## magnesium zinc oxide (MgZnO2) in P3m1, (11-20) surface plane, 8.2 Å film
optB86b-vdW results
electron affinity: 3.74 eV